Calculated properties

Within harmonic transition-state theory on rev-vdW-DF2, the reaction Ni(CH2CCH2)(Cp)* → Ni(Cp)* + CH2CCH2* on Ni-terminated δ-Ni2Si(100) (axes b < a < c) (remark: this method missed its lab check on barriers) is found to have a log10 k_fwd (s⁻¹) at 200 °C of 9.4, a log10 k_fwd (s⁻¹) at 300 °C of 10.0, a log10 k_fwd (s⁻¹) at 400 °C of 10.4 and a log10 k_b (s⁻¹ per site, unit coverages) at 300 °C of 9.0. Nb on Hf's site next to a vacancy of O in monoclinic HfO2 (P21/c) (on the O site with 3 Hf neighbours at a mean 2.08 Å, net spin 0 μB at charge +3 and 1 μB at charge +2) was studied in DD-r²SCAN (remark: the pair isn't bound at some charges), where its (3+/2+) level relative to the valence band maximum equals 3.44 eV and its (3+/2+) level's depth below the conduction band minimum equals 3.14 eV. An O atom (bonded to 2 Ga and 1 Zn; 2.80 Å from the defect) at an O vacancy holding one H (charge -1; as H on metal; the missing O was bonded to 1 In and 2 Ga; nearest metals Ga at 1.8 Å, Ga at 2.0 Å, Ga at 2.8 Å, In at 3.0 Å and Zn at 3.3 Å) in a-InGaZnO (In:Ga:Zn = 1:3:2) was studied in r²SCAN (remark: not checked against measurements; a learned potential made the glass; metals trap two of the electrons, and in HSE06 such forms are almost never as stable as charge +1; includes a lasting rearrangement of the glass; without the cell's charged background, about 0.2 eV higher per unit of positive charge; with the core hole its sign may differ), where its initial-state contribution to the O 1s binding energy shift from the average over O atoms in the defect-free film equals 0.31 eV and its O 1s binding energy shift in the initial-state approximation, relative to the same atom without the defect equals -0.01 eV. Within r²SCAN, a Zr_i center in orthorhombic AlZr (Cmcm) (remark: this method missed its lab check on diffusion in compounds; its lowest form is Zr on Al's site plus Al interstitial) is found to have an a-axis diffusion barrier of 1.24 eV, a diffusion activation energy Q along the a axis, defect formation plus migration, stoichiometric composition at 300 °C of 4.84 eV, a diffusion barrier along [100] with the lowest metastable state along the pathway as the energy zero of 0.94 eV, a migration barrier along b of 1.31 eV, an activation energy for diffusion along b (formation + migration), stoichiometric crystal at 300 °C of 4.91 eV and a migration barrier along the b axis relative to the lowest metastable state on the path of 1.01 eV. Within r²SCAN+rVV10//rev-vdW-DF2, the breakup of surface-bound Ir(C2H4) into surface-bound Ir and C2H4 fragments on (111)-oriented iridium predosed with zinc to a surface density of 9.7 atoms/nm² (periodic surface cell of 1.03 square nanometres) (remark: this method puts whole depositions too far uphill) is found to have a reaction energy relative to isolated adsorbed species, without coadsorbate interactions of 1.01 eV. Within transition-state theory on ωB97M-V//r²SCAN+rVV10, the reaction CH3* + H* → CH2* + H2(g) (elimination from an adsorbed fragment; the group's H leaves with the other site's H) at an atom of a step's edge and the lower terrace's nearest (C-CH3 and Si-H) on otherwise H-covered 4H-SiC(0001) with bilayer steps (2.62 nm² cell) (remark: not checked against measurements) is found to have a log k (base 10, s⁻¹), 1100 °C of 0.0, a log k (base 10, s⁻¹), 1350 °C of 2.0 and a log k (base 10, s⁻¹), 1600 °C of 3.5. Within RPBE//rev-vdW-DF2, the elementary step H2O* → OH* + H* on CH2CHCH2-covered Mo(110) with 2.7 preadsorbed CH2CHCH2 per nm² (periodic surface cell of 1.12 square nanometres) (remark: not checked against measurements) is found to have a reaction energy relative to isolated adsorbed species, without coadsorbate interactions of -1.17 eV. Within HSE, Fe adsorbed on free-standing single-layer 2H-MoS2 (remark: such values missed their lab check) is found to have a (2+/+) level relative to the valence band maximum of -0.45 eV, a (2+/+) level's depth below the conduction band minimum of 2.68 eV, an ε(+2/+1) vs. vacuum of -6.83 eV, a (+/0) level relative to the valence band maximum of 1.60 eV, a (+/0) level's depth below the conduction band minimum of 0.62 eV and an ε(+1/0) vs. vacuum of -4.78 eV. Within r²SCAN on r²SCAN+rVV10 geometries, intact adsorbed trimethyl(pyrrolidino)silane on hydroxylated α-cristobalite SiO2(101) (single silanols, 4.9 OH/nm²) (at a coverage of 0.61/nm²) is found to have a change in the vacuum energy level from the adsorbate-free to the adsorbate-covered surface of -0.57 eV. Within transition-state theory on r²SCAN+rVV10, the reaction C6H6N* + H* → aniline at a full inhibitor layer of aniline (bound by aniline + OH* → C6H6N* + H2O; 4.3 per nm²) on amorphous InGaZnO4 with 6.9 OH per nm² (1.16 nm² cell) (remark: this method missed its lab check on layers' densities and losses; one patch of a glass that a learned potential made; the loss may only thin the layer; the slab has a lower form) is found to have a log10 of the net rate per site in s⁻¹ at 150 °C, ignoring competing reactions of -3.4, a log10 of the net rate per site in s⁻¹ at 250 °C, ignoring competing reactions of -0.2, a log10 of the net rate per site in s⁻¹ at 350 °C, ignoring competing reactions of 2.0 and a log10 of the net rate per site in s⁻¹ at 450 °C, ignoring competing reactions of 3.6. Within binary-encounter-Bethe (BEB) theory on Hartree-Fock orbitals with an ωB97M-V threshold, gaseous CuCl(OH2) (name: aquachlorocopper) (remark: not checked against measurements; its ionization threshold is unsure; Hartree-Fock's electronic state may differ from DFT's) is found to have a Maxwellian electron-impact ionization rate coefficient at T_e = 2 eV of 4.1e-16 m³/s, a Maxwellian electron-impact ionization rate coefficient at T_e = 3 eV of 2.7e-15 m³/s, a Maxwellian electron-impact ionization rate coefficient at T_e = 5 eV of 1.4e-14 m³/s and a Maxwellian electron-impact ionization rate coefficient at T_e = 10 eV of 6.5e-14 m³/s. Within r²SCAN+rVV10//rev-vdW-DF2, SiBr2Cl2(ads) → SiBr2Cl(ads) + Cl(ads) on Si-terminated C54-phase TiSi2(111) (remark: not checked against measurements) is found to have a reaction energy relative to isolated adsorbed species, without coadsorbate interactions of -0.71 eV. Within HSE06 band edges on the r²SCAN+rVV10 line-up, tetragonal (P4mm) BaTiO3(001) sandwiched between SrO-terminated SrRuO3(001) electrodes under short-circuit conditions (17-cation-layer film, TiO2 termination, biaxial epitaxial strain of -2.2%, SrRuO3 (cubic perovskite) strained to the film lattice, abrupt monodomain model) (remark: this method missed its lab check; sensitive to spin; a band edge is near the Fermi level in r2SCAN+rVV10, so carriers may spill into the film) is found to have a φ_Bn at the interface where P points from the electrode into the film of 1.80 eV, a φ_Bn at the interface where P points from the film into the electrode of 0.52 eV, a hole injection barrier at the electrode from which the polarization points away of 1.60 eV and a hole barrier Φ_h at the interface with positive bound polarization charge of 2.88 eV. solid Ti(C10H21N3)(C5H5)2 (C10H21N3 has SMILES CC(C)N=C([N-]C(C)C)[N-]C(C)C) (molecular solid crystallizing in P21/c, primitive cell containing 4 formula units) was studied in r²SCAN-D4//rev-vdW-DF2 (remark: the same calculation in rev-vdW-DF2 missed its lab check on differences between like compounds; the crystal's bond lengths may be wrong, to judge by measurements), where its sublimation energy at 0 K without ZPE equals 110.4 kJ mol⁻¹, its sublimation enthalpy at 298 K from the static energy with a −2RT correction equals 105.4 kJ mol⁻¹ and its ΔE_disp (D4 part of the static sublimation energy) equals 76.1 kJ mol⁻¹. Within HSE06 on r²SCAN+rVV10 geometries, an unsupported GaN(100) film (NaCl structure, Fm-3m, 5 cation layers) (unpassivated) (remark: not checked against measurements; the k-mesh can miss a band edge) is found to have a depth of the bulk conduction band minimum below the mean vacuum level of the two faces of 3.29 eV. Within ωB97M-V//ωB97X-D3(BJ), gaseous Mo(PhEt)2 (name: bis(ethylbenzene)molybdenum) is found to have a Mo 4d contribution to the orbital from which the electron is removed in vertical ionisation of 84 %, a H 1s contribution to the orbital from which the electron is removed in vertical ionisation of 4 %, a Mo 5s contribution to the orbital from which the electron is removed in vertical ionisation of 4 % and an RMS radius of the orbital vacated by vertical ionization of 1.6 Å. Within optB88-vdW//rev-vdW-DF2, the reaction cyclo[C(C(C)(CH3))CCC(C)CHCH]* → CH3C(C)C(CC)CHCHCC* on Ru(0001) (remark: not checked against measurements) is found to have a reaction energy relative to isolated adsorbed species, without coadsorbate interactions of 0.06 eV. Within GGA-PBEsol, Si segregant at the N-terminated Rh(111)/WC-type TaN(0001) coincidence interface (1.00 nm² of interface per solute atom, surface cell ratio 16:13, relative rotation 13.9°, residual TaN strain 1.5% / 1.5%) (remark: the same calculation in r2SCAN missed its lab check; an idealized interface, with no sites tried inside the TaN; the fracture surfaces are metastable) is found to have an effect of solute on work of separation, per solute atom, Rice-Wang (positive = cohesion-enhancing, negative = embrittling), Rh-side fracture surface carrying the solute of -0.25 eV. Within LAK on r²SCAN geometries, an O atom (bonded to 1 In, 1 Ga and 1 Zn; 2.93 Å from the defect) at an O vacancy holding one H (charge -1; as H on metal; the missing O was bonded to 1 In, 1 Ga and 1 Zn; nearest metals Zn at 1.8 Å, In at 1.8 Å, In at 2.8 Å, In at 2.9 Å and Ga at 3.1 Å) in a-InGaZnO (In:Ga:Zn = 4:2:3) (remark: such values missed their lab check; a learned potential made the glass; metals trap two of the electrons, and in HSE06 such forms are almost never as stable as charge +1) is found to have an electric quadrupole coupling constant C_Q of the O-17 nucleus of 5.58 MHz. Within scalar-relativistic ωB97M-V, an isolated neutral Cr–Ag atom pair (lowest electronic state found, classical scattering, repulsive part of the potential, vs. center-of-mass energy) (remark: not checked against measurements) is found to have a momentum-transfer cross section at 100 eV of 4.10 Å², a momentum-transfer cross section at 300 eV of 2.51 Å², a momentum-transfer cross section at 1000 eV of 1.39 Å² and a momentum-transfer cross section at 3000 eV of 0.733 Å². the Al adatom on Al/Ta-terminated D022 Al3Ta(112) (bulk-terminated surface) was studied in GGA-PBEsol (remark: the same calculation in r2SCAN missed its lab check on pure metals' adatoms; uses lower magnetic states in which it wasn't relaxed), where its diffusion barrier E_m along [11-1] equals 0.19 eV, its E_f + E_m, diffusion ∥ [11-1], stoichiometric, 300 °C equals 0.84 eV, its E_m (⊥ [11-1]) equals 0.36 eV and its effective diffusion barrier across [11-1], formation energy plus migration barrier, stoichiometric crystal at 300 °C equals 1.01 eV. C2H2 surface species on a Mo3Si(110) slab with silicon termination was studied in detailed balance with unit sticking on r²SCAN+rVV10//rev-vdW-DF2 (remark: the same calculation in rev-vdW-DF2 missed its lab check on binding energies), where its log10 k_des (s⁻¹) at 200 °C equals -8.1, its log10 k_des (s⁻¹) at 300 °C equals -3.8 and its log10 k_des (s⁻¹) at 400 °C equals -0.7. zinc blende GaN with Dy on 16.7% of the cation sites (stress-free, one quasi-random Ga40Dy8N48 cell) was studied in DFT-LDA (remark: not checked against measurements), where its relative energy (wurtzite phase = 0) equals 40.3 meV per formula unit. Within PBE0-D3(BJ)//ωB97X-D3(BJ), gaseous Hf(SiMe3)(OMe)3 (name: trimethoxo(trimethylsilyl)hafnium) (remark: not checked against measurements; the ion is at best metastable; a dipole-bound anion wouldn't show in this basis) is found to have an AEA of -0.33 eV. An In atom (bonded to 6 O at 2.14 to 2.32 Å) in non-crystalline In2O3 (sample 2, generated by quenching, no defect introduced) was studied in r²SCAN with semicore states (remark: such values missed their lab check, which had only other elements; a learned potential made the glass; the sign means little, as η is near 1), where its C_Q(¹¹⁵In) equals -130 MHz. A Cu_Sc center in cubic scandium sesquioxide (substitutional site 8a, coordination number 6 with O ligands, mean bond length at the site 2.12 Å) was studied in G0W0@r²SCAN + r²SCAN relaxation energies (remark: less sure for a partly filled d or f shell; the carriers may be the host's own; a charge may not be stable; the host's gap may be too narrow; a doubtful quasiparticle; not converged with the cell's size; not checked against measurements), where its (2+/+) level relative to the valence band maximum equals 0.55 eV. the aqueous half-reaction [WO3(OH)]⁻ + 2 H2O + H⁺ + e⁻ ⇌ [WO(OH)4(H2O)]⁻ was studied in LC-ωPBE-D3(BJ)/SMD//B3LYP-D4 with no outer waters (remark: the same calculation in ωB97M-V/SMD missed its lab check; the method's mean absolute error on like measurements is 0.44 V), where its standard reduction potential vs. SHE equals -0.61 V. Within r²SCAN, a nearest-neighbor N_Si–Sn_Si pair in diamond cubic elemental silicon (global-minimum configuration found for each charge state) is found to have a relaxation volume in charge state 0 of -11.7 Å3, a rate of change of formation energy with (001) in-plane biaxial tensile strain at charge 0 of 89 meV/%, a lowest slope of formation energy vs. tensile strain among defect orientations, uniaxial stress along [110], charge 0 of 2 meV/% and a strain derivative of the defect formation energy for uniaxial stress along [110] (tensile strain positive), charge state 0, maximum over defect orientations of 81 meV/%. The reaction Si-O + H2O → Si-OH + H-O of one molecule with one Si-O bond in glassy Zn2SiO4 (at one 1.62 Å bond picked for a low transition state, with the attacked Si bonded to 4 O, and the leaving O to 1 Si and 2 Zn at angles of 95° and 142° to the bond, at the transition state) was studied in r²SCAN+rVV10 (remark: a learned potential made the glass; other bonds change too; the attacked bond doesn't fully break), where its Si···O separation of the attacked centre and the leaving atom equals 1.69 Å, its distance from the molecule-derived O to the attacked Si site equals 2.24 Å, its O(molecule)–H(transferred) distance equals 1.59 Å and its r(leaving O···transferred H) equals 1.01 Å. Within RPBE//r²SCAN+rVV10, the reaction Cl* + H* → HCl(g) (recombinative desorption) at neighbouring atoms of two dimers in one row (Si-Cl and Si-H) on otherwise clean Si0.75Ge0.25(001)-2×1, strained to the lattice of Si (−1.0%) (2.36 nm² cell) (remark: not checked against measurements; one random arrangement of the alloy) is found to have a net reaction energy to the desorbed, separated products of 2.04 eV, a ΔE(ads. products), pre-desorption reaction energy of 2.03 eV and an E_des of the gaseous product of 0.02 eV. Within r²SCAN+rVV10, perovskite SrTiO3 with 7 Ca for Sr in 8 formula units (one quasi-random cell, stress-free, space group Pm, pseudocubic axes a ≤ b ≤ c) (remark: not checked against measurements; functionals disagree on how polar it is; omits the quantum motion that keeps real SrTiO3 non-polar; includes local shifts around the defects) is found to have a site-averaged Ti polar displacement δ_a of 0.000 Å, a mean polar off-centring of titanium along the b axis of 0.019 Å and a mean polar displacement Δ_Ti along c of 0.029 Å. hexagonal Li2Sb (P-62c) (at the r2SCAN equilibrium geometry) was studied in LAK + Boltzmann transport with a constant mean free path (remark: the same calculation in r2SCAN missed its lab check; may not be converged; so anisotropic that a polycrystal's value can lie far from the mean), where its apparent Hall density at T = 295 K based on the magnitude of the average R_H equals 0.572 ×10²² cm⁻³ and its Hall mobility at 295 K divided by the mean free path in nm equals 1.86 cm² V⁻¹ s⁻¹.